DFT results

With DFT-r2SCAN, we obtain for Ca₄PS₂Cl (space group I4/mmm, #139) a unit cell dimension a of 5.733 Å, a lattice parameter c of 11.66 Å, a calculated density of 2.522 g/cm^3, a mean nearest-neighbour (NN) spacing of 2.826 Å and an average distance d_avg from Ca to the 6 nearest atoms of 2.884 Å.
With DFT-r2SCAN, we obtain for the neutral Bᵢ defect in Mg₄Au₃Bi (space group R3̄m, #166) (32-atom cell) an average DOS within approximately ±0.4 eV of the Fermi level of 0.263 states/eV per atom.
With optB88-vdW, we obtain for the Pb_Sb defect (site 3 of 3) in La₄Ni₃Sb₈ (space group Fmm2, #42) (1 in 16) an average DOS within approximately ±0.4 eV of the Fermi level of 0.556 states/eV per atom.
Calculations on the B_Ge defect in α-PbO2-type GeO₂ (space group Pbcn, #60) (1 in 8) with DFT-r2SCAN yield a unit cell dimension a of 4.286 Å, a b-axis length of 5.366 Å, a lattice parameter c of 4.729 Å, a ⟨d⟩ from the doped site to its 6 NNs of 1.873 Å and a volume change per atom of -0.730 %.